Simulation summary

Compound	Symmetry	Case	Functional	Result
Mg$_2$Sc$_2$Ir$_4$B	I4/mmm	Sn$_\text{Mg}$ center, 1 out of 8	r2SCAN meta-GGA	substitution energy E$_{sub}$ 0.77 eV
GaAlSb2	C222	Si substituting for Sb, 1 in 16	DFT (PBEsol)	electronic density of states near the Fermi level (within about 0.4 eV) 0.358 states/eV per atom
Mg$_4$SnSb (101)	P4/mmm	slab thickness = 15.7 Å	DFT-LDA	electronic density of states near the Fermi level (within about 0.2 eV) 0.439 states/eV per atom
V$_4$InC$_2$As	P$\bar{6}$m2	Cr$_\text{V}$ center (site 2 of 2), 1 out of 16	PBEsol+DMFT	largest local d moment surviving at long times in the paramagnet 0.496 μ_B; maximum instantaneous local moment of a d shell 2.040 μ_B